amorphous SiO2 with 4.1 OH per nm², reaction C7H18NO2Si* + H* → C3H9N + C4H10O2Si* at a full inhibitor layer of (3-aminopropyl)triethoxysilane (bound by APTES + H* → SiC7H18NO2* + C2H6O; 1.4 per nm²), 1.45 nm² cell
functional: transition-state theory on rev-vdW-DF2//r²SCAN+rVV10
remark: r2SCAN+rVV10 missed its lab check on layers' densities and losses; a higher saddle may lie on the way; one patch of a glass that a learned potential made; the saddle covers only part of the step; the slab has a lower form
Arrhenius activation energy in the forward direction at 250 °C: 2.38 eV
log10(kf/s⁻¹) at 250 °C: -8.8
common logarithm of the rate coefficient for the reverse process (per second) at 250 °C: -4.4

bare W(110), reaction C2H3O2* → CH3* + CO2 at a full inhibitor layer of acetic acid (bound by AcOH → C2H3O2* + ½ H2; 7.4 per nm²), 1.48 nm² cell
functional: transition-state theory on r²SCAN+rVV10
remark: this method missed its lab check on layers' densities and losses; a higher saddle may lie on the way; with estimated vibrations
Arrhenius activation energy in the forward direction at 250 °C: 3.21 eV
log10 of the forward pre-exponential factor (in s⁻¹) at 250 °C: 13.3
log10(kf/s⁻¹) at 250 °C: -17.6
common logarithm of the rate coefficient for the reverse process (per second) at 250 °C: 10.0

a-HfO2 (6.7 OH/nm²), reaction C3H9OSi* + H* → C3H10OSi at a full inhibitor layer of methoxytrimethylsilane (bound by SiMe3(OMe) + H* → SiC3H9* + CH4O; 2.5 per nm²), 1.19 nm² of surface per supercell
functional: transition-state theory on r²SCAN+rVV10
remark: this method missed its lab check on layers' densities and losses; one patch of a glass that a learned potential made
Arrhenius activation energy in the forward direction at 250 °C: 0.71 eV
log10 of the forward pre-exponential factor (in s⁻¹) at 250 °C: 12.4
log10(kf/s⁻¹) at 250 °C: 5.6
Arrhenius-form activation energy for release of the gaseous product from the surface at 250 °C: 1.41 eV
log10 of the pre-exponential factor for product desorption in s⁻¹ at 250 °C: 18.4
log10(k_des/s⁻¹) of the gaseous product at 250 °C: 4.8

amorphous Si3N4 surface with 4.3 NH2 nm⁻² and 4.3 NH nm⁻², reaction CH3O3S* + H* → MeSO3H at a full inhibitor layer of methanesulfonic acid (bound by MeSO3H + NH2* → CH3SO3* + NH3; 3.4 per nm²), 1.16 nm² of surface per supercell
functional: transition-state theory on ωB97M-V//r²SCAN+rVV10
remark: r2SCAN+rVV10 missed its lab check on layers' densities and losses; a lower path may exist; its edge-sharing tetrahedra may be unusually reactive; one patch of a glass that a learned potential made; the slab has a lower form
Arrhenius activation energy in the forward direction at 250 °C: 3.27 eV
log10(kf/s⁻¹) at 250 °C: -17.9
common logarithm of the rate coefficient for the reverse process (per second) at 250 °C: 12.1

clean Ru(0001) surface, reaction C2H5S* → C2H5* + S* at a full inhibitor layer of ethanethiol (bound by EtSH → C2H5S* + ½ H2; 6.3 per nm²), 1.57 nm² of surface per supercell
functional: transition-state theory on optB88-vdW//r²SCAN+rVV10
remark: r2SCAN+rVV10 missed its lab check on layers' densities and losses; its electronic state is in doubt
Arrhenius activation energy in the forward direction at 250 °C: 0.81 eV
log10(kf/s⁻¹) at 250 °C: 5.3
log10(forward TOF / s⁻¹) at 250 °C, without the back reaction: 5.3

amorphous Al2O3 with 7.2 OH per nm², reaction C6H5FN* + H* → FC6H4NH2 at a full inhibitor layer of FC6H4NH2 (bound by FC6H4NH2 + OH* → C6H5NF* + H2O; 3.6 per nm²), 1.11 nm² cell
functional: transition-state theory on r²SCAN+rVV10
remark: this method missed its lab check on layers' densities and losses; one patch of a glass that a learned potential made; the slab has a lower form
Arrhenius activation energy in the forward direction at 250 °C: 0.73 eV
log10 of the forward pre-exponential factor (in s⁻¹) at 250 °C: 12.8
log10(kf/s⁻¹) at 250 °C: 5.8
common logarithm of the rate coefficient for the reverse process (per second) at 250 °C: 7.6
Arrhenius-form activation energy for release of the gaseous product from the surface at 250 °C: 1.03 eV
log10 of the pre-exponential factor for product desorption in s⁻¹ at 250 °C: 18.4

hydroxylated monoclinic ZrO2(-111), with 4.5 bridging OH per nm², reaction C4H9S* + H* → BuSH at a full inhibitor layer of butanethiol (bound by BuSH + OH* → C4H9S* + H2O; 3.0 per nm²), 1.33 nm² cell
functional: transition-state theory on r²SCAN+rVV10
remark: this method missed its lab check on layers' densities and losses
Arrhenius activation energy in the forward direction at 250 °C: 0.82 eV
log10 of the forward pre-exponential factor (in s⁻¹) at 250 °C: 13.2
log10(kf/s⁻¹) at 250 °C: 5.3
common logarithm of the rate coefficient for the reverse process (per second) at 250 °C: 12.7
Arrhenius-form activation energy for release of the gaseous product from the surface at 250 °C: 0.99 eV
log10 of the pre-exponential factor for product desorption in s⁻¹ at 250 °C: 17.8